Calculations on ordered In$_{0.5}$Al$_{0.5}$N in P3m1 with DFT (PBEsol) yield a lowest optical phonon at the zone centre (negative if imaginary) of 142.9 cm⁻¹.

Calculations on Cr2AlNbSe6 in R3 with DFT (PBEsol) yield a density of states within about 0.2 eV of the Fermi level of 0.319 states/eV per atom, a spin polarisation near the Fermi level of -52.20 % and a largest spin moment on one atom of 2.663 μB.